Compound & Case & Functional & Shortest nonbonded O···H distance between adsorbate O and surface H [angstrom] & Largest Δd(O-O) on adsorption [angstrom] \\
\hline
O2 adsorbed on α-quartz SiO2(10-10) with 7.6 vicinal silanols per nm² & coverage 0.76 per nm², intact & r2SCAN+rVV10 & 2.62 & 0.000 \\